Calculated properties

1. NaInSbH in P6_3mc: PET-MAD-S 1.6 (machine-learned potential) Hill shear modulus 15.34 GPa, polycrystalline Young's modulus (Hill) 38.35 GPa, elastic stiffness c11 61.07 GPa, elastic stiffness c12 21.06 GPa, elastic stiffness c13 13.05 GPa, elastic stiffness c33 30.18 GPa
2. HfMoZr4N6 in Pm, uniaxially strained by +1.2% along [001]: HISS+SOC density of states within about 0.4 eV of the Fermi energy 0.252 states/eV per atom
3. TiW4 in I4/m: r2SCAN meta-GGA mass density 16.43 g cm⁻³, mean nearest-neighbour (NN) spacing 2.727 angstrom, lattice parameter along the a axis 7.084 angstrom, unit-cell parameter c 3.155 angstrom, average of the 8 shortest interatomic distances from the Ti site 2.762 angstrom
4. HfPtO4 in Cmmm, relaxed from Cmmm: vdW-DF-cx (remark: doubtful: it includes the strain energy of another functional's geometry) total-energy difference E − E_I41md -23.47 meV per atom
5. Ba2TiMoO6 in Fm-3m: MACE-MPA-0 (machine-learned potential) cell volume per atom 13.7 A^3/atom
6. ordered Sn0.5Ge0.5Se in R-3m, uniaxially strained by +3% along [11-20]: WC computed E_gap 0.00 eV
7. ordered SrNi2Mg1.5Zn1.5 in Cmmm: HISS computed E_gap 0.00 eV
8. BaLaFeNbO6 in I-4: r2SCAN meta-GGA formation energy per atom -2.99 eV atom⁻¹